Simulation summary

The reaction SiMe2(tBu)(NMe2) → C8H20NSi* + H* (by C-H scission; SiMe2(tBu)(NMe2) = (tert-butyl)(dimethylamino)dimethylsilane) on pristine W(110) (1.13 nm² supercell) was studied in r2SCAN+rVV10, where its Bader charge on the reacting W atom in the transition state equals 0.22 e, its Bader charge on the reacting C atom in the transition state equals -1.00 e and its Bader charge on the reacting H atom in the transition state equals -0.09 e.